{"formula": "α-quartz SiO₂", "sg": "P3₂21", "case": "defect pair of a hydrogen interstitial defect and a vacancy on the silicon sublattice, in its lowest form at each charge", "xc": "HSEsol", "remark": "depends on the cell's size; not checked against measurements", "P_min (q = -1, E_F at VBM), lowest principal value of the elastic dipole tensor P_ij (P > 0 for expansion) [eV]": -24.9, "P_2 (principal elastic dipole components ordered P_1 ≤ P_2 ≤ P_3, positive = expansive), q = -1, E_F = E_VBM [eV]": -6.6, "highest principal component of the elastic dipole tensor, P_max (charge state -1, Fermi level at the valence band maximum, positive for expansion of the host) [eV]": 3.8}
{"formula": "4H-SiC", "case": "defect pair of phosphorus at the carbon position and magnesium at the silicon position, in its lowest form at each charge", "xc": "DD-r²SCAN", "remark": "not checked against measurements", "P_min (q = -1, E_F at VBM), lowest principal value of the elastic dipole tensor P_ij (P > 0 for expansion) [eV]": 21.9, "P_2 (principal elastic dipole components ordered P_1 ≤ P_2 ≤ P_3, positive = expansive), q = -1, E_F = E_VBM [eV]": 28.9, "highest principal component of the elastic dipole tensor, P_max (charge state -1, Fermi level at the valence band maximum, positive for expansion of the host) [eV]": 28.9}
{"formula": "monoclinic HfO₂", "sg": "P2₁/c", "case": "rhodium interstitial defect, in its lowest form at each charge", "xc": "DD-r²SCAN", "remark": "not checked against measurements", "P_min (q = -1, E_F at VBM), lowest principal value of the elastic dipole tensor P_ij (P > 0 for expansion) [eV]": 6.9, "P_2 (principal elastic dipole components ordered P_1 ≤ P_2 ≤ P_3, positive = expansive), q = -1, E_F = E_VBM [eV]": 14.6, "highest principal component of the elastic dipole tensor, P_max (charge state -1, Fermi level at the valence band maximum, positive for expansion of the host) [eV]": 19.7}
{"formula": "BN", "sg": "F-43m", "case": "defect pair of a hydrogen interstitial defect and magnesium at the boron position, in its lowest form at each charge", "xc": "r2SCAN meta-GGA", "remark": "not checked against measurements", "P_min (q = +1, E_F at VBM), lowest principal value of the elastic dipole tensor P_ij (P > 0 for expansion) [eV]": 28.0, "P_2 (principal elastic dipole components ordered P_1 ≤ P_2 ≤ P_3, positive = expansive), q = +1, E_F = E_VBM [eV]": 28.9, "highest principal component of the elastic dipole tensor, P_max (charge state +1, Fermi level at the valence band maximum, positive for expansion of the host) [eV]": 33.9}
{"formula": "HfSiO₄", "sg": "I4₁/amd", "case": "vanadium at the hafnium position, in its lowest form at each charge", "xc": "HSE06 hybrid DFT", "remark": "the supercell may bias an open shell's anisotropy; not checked against measurements", "lowest eigenvalue of the elastic dipole tensor in charge state 0 (positive for lattice expansion) [eV]": -13.1, "second-largest principal component of the elastic dipole tensor for charge state 0 (positive if the defect expands the lattice) [eV]": -10.5, "elastic dipole tensor, max. principal value (q = 0, > 0 for expansion) [eV]": -10.5}
{"formula": "HfZrO₄", "sg": "Pc", "case": "defect pair of yttrium at the zirconium position and scandium at the hafnium position, an ordered alloy, in its lowest form at each charge", "xc": "r2SCAN meta-GGA", "remark": "not checked against measurements", "lowest eigenvalue of the elastic dipole tensor in charge state 0 (positive for lattice expansion) [eV]": 7.5, "second-largest principal component of the elastic dipole tensor for charge state 0 (positive if the defect expands the lattice) [eV]": 17.3, "elastic dipole tensor, max. principal value (q = 0, > 0 for expansion) [eV]": 19.9}
{"formula": "zinc-blende SiGe", "sg": "F-43m", "case": "interstitial vanadium (V, which isn't a vacancy), an ordered alloy, in the lowest form on its migration path", "xc": "r2SCAN meta-GGA", "remark": "not checked against measurements", "lowest eigenvalue of the elastic dipole tensor in charge state 0 (positive for lattice expansion) [eV]": 1.5, "second-largest principal component of the elastic dipole tensor for charge state 0 (positive if the defect expands the lattice) [eV]": 1.5, "elastic dipole tensor, max. principal value (q = 0, > 0 for expansion) [eV]": 3.3}
{"formula": "wurtzite BeO", "sg": "P6₃mc", "case": "defect pair of a vacancy on the beryllium sublattice and gallium at the beryllium position, in the lowest form on its migration path", "xc": "r2SCAN meta-GGA", "remark": "a rival form or path lies close; not checked against measurements", "P_min (q = -1, E_F at VBM), lowest principal value of the elastic dipole tensor P_ij (P > 0 for expansion) [eV]": 3.9, "P_2 (principal elastic dipole components ordered P_1 ≤ P_2 ≤ P_3, positive = expansive), q = -1, E_F = E_VBM [eV]": 19.9, "highest principal component of the elastic dipole tensor, P_max (charge state -1, Fermi level at the valence band maximum, positive for expansion of the host) [eV]": 20.4}
{"formula": "fcc Au", "case": "defect pair of a lattice vacancy and a substitutional niobium dopant, in the lowest form on its migration path", "xc": "DFT (PBEsol)", "remark": "this method missed its lab check", "lowest principal value of the force dipole tensor (positive when it dilates the crystal) [eV]": -7.3, "intermediate eigenvalue of the elastic dipole tensor (positive for lattice expansion) [eV]": -7.1, "maximum eigenvalue of the elastic dipole tensor P_ij (positive = expansive) [eV]": -7.1}
{"formula": "β-Ga2O3", "sg": "C2/m", "case": "Hf on Ga's site next to N on O's site, in its lowest form at each charge", "xc": "r2SCAN meta-GGA", "remark": "the pair may not be bound; the supercell may bias an open shell's anisotropy; not checked against measurements", "P_min (q = +1, E_F at VBM), lowest principal value of the elastic dipole tensor P_ij (P > 0 for expansion) [eV]": 7.4, "P_2 (principal elastic dipole components ordered P_1 ≤ P_2 ≤ P_3, positive = expansive), q = +1, E_F = E_VBM [eV]": 11.5, "highest principal component of the elastic dipole tensor, P_max (charge state +1, Fermi level at the valence band maximum, positive for expansion of the host) [eV]": 13.6}
{"formula": "wurtzite GaN", "case": "defect pair of silicon at the gallium position and calcium at the gallium position, in its lowest form at each charge", "xc": "DD-r²SCAN", "remark": "not checked against measurements", "lowest eigenvalue of the elastic dipole tensor in charge state 0 (positive for lattice expansion) [eV]": 3.1, "second-largest principal component of the elastic dipole tensor for charge state 0 (positive if the defect expands the lattice) [eV]": 6.9, "elastic dipole tensor, max. principal value (q = 0, > 0 for expansion) [eV]": 11.1}
{"formula": "zincblende ZnS", "sg": "F-43m", "case": "defect pair of a vacancy on the sulfur sublattice and chlorine at the sulfur position, in its lowest form at each charge", "xc": "r2SCAN meta-GGA", "remark": "not checked against measurements", "P_min (q = +1, E_F at VBM), lowest principal value of the elastic dipole tensor P_ij (P > 0 for expansion) [eV]": -8.0, "P_2 (principal elastic dipole components ordered P_1 ≤ P_2 ≤ P_3, positive = expansive), q = +1, E_F = E_VBM [eV]": -3.4, "highest principal component of the elastic dipole tensor, P_max (charge state +1, Fermi level at the valence band maximum, positive for expansion of the host) [eV]": -0.5}
{"formula": "wurtzite AlN", "sg": "P63mc", "case": "C on N's site next to Zn on Al's site, in its lowest form at each charge", "xc": "r2SCAN meta-GGA", "remark": "the pair may not be bound; not checked against measurements", "P_min (q = -2, E_F at VBM), lowest principal value of the elastic dipole tensor P_ij (P > 0 for expansion) [eV]": -3.0, "P_2 (principal elastic dipole components ordered P_1 ≤ P_2 ≤ P_3, positive = expansive), q = -2, E_F = E_VBM [eV]": 19.6, "highest principal component of the elastic dipole tensor, P_max (charge state -2, Fermi level at the valence band maximum, positive for expansion of the host) [eV]": 19.6}
{"formula": "Si2N2O", "sg": "Cmc21", "case": "interstitial Pd, in the lowest form on its migration path", "xc": "DD-r²SCAN", "remark": "not checked against measurements", "lowest eigenvalue of the elastic dipole tensor in charge state 0 (positive for lattice expansion) [eV]": 2.9, "second-largest principal component of the elastic dipole tensor for charge state 0 (positive if the defect expands the lattice) [eV]": 3.3, "elastic dipole tensor, max. principal value (q = 0, > 0 for expansion) [eV]": 4.7}
{"formula": "diamond cubic Si", "case": "defect pair of a lithium interstitial defect and a substitutional platinum dopant, in its lowest form at each charge", "xc": "HSE06 hybrid DFT", "remark": "the spin is unsure", "P_min (q = +1, E_F at VBM), lowest principal value of the elastic dipole tensor P_ij (P > 0 for expansion) [eV]": -3.3, "P_2 (principal elastic dipole components ordered P_1 ≤ P_2 ≤ P_3, positive = expansive), q = +1, E_F = E_VBM [eV]": -2.4, "highest principal component of the elastic dipole tensor, P_max (charge state +1, Fermi level at the valence band maximum, positive for expansion of the host) [eV]": 12.3}
{"formula": "alpha-Ge", "case": "substitutional technetium dopant, in its lowest form at each charge", "xc": "DD-r²SCAN", "lowest eigenvalue of the elastic dipole tensor in charge state 0 (positive for lattice expansion) [eV]": -0.3, "second-largest principal component of the elastic dipole tensor for charge state 0 (positive if the defect expands the lattice) [eV]": -0.3, "elastic dipole tensor, max. principal value (q = 0, > 0 for expansion) [eV]": 0.6}